CsK2I3 (space group P-3m1) was studied in vdW-DF, where its calculated band gap equals 3.85 eV. Within HISS+SOC, TaN (space group P-62m) (-0.8% biaxial strain in the (0001) plane) is found to have a density of states within about 0.2 eV of the Fermi level of 0.058 states/eV per atom, an energy relative to the unstrained cell of 3.553 meV/atom and a mean in-plane stress, positive in tension of -6.378 GPa. Hf2GaAl3 (space group R-3m) was studied in r2SCAN meta-GGA (remark: without LO-TO splitting), where its top optical phonon equals 485 cm⁻¹. Within TM, AgCuIn2Te4 (space group I-42m) is found to have an energy of formation of -0.17 eV per atom.